Simulation summary

| Formula | Symmetry | Method | Remark | Directional harmonic mean hole mass ⟨1/mh*⟩⁻¹ [m0] |
|---|---|---|---|---|
| yttrium titanium molybdenum oxide (Y2TiMoO8) | I-4, no. 82 | GGA-PBEsol | doubtful | 2.362 |